Compound, Symmetry, Case, Theory, E(ε) − E(0) [meV/atom], Stress along the uniaxial loading direction (positive for tension) [GPa]
MgAl, R-3m, -2% uniaxial strain along [1-100], PET-OMat-S (machine-learned potential), 1.941, -1.645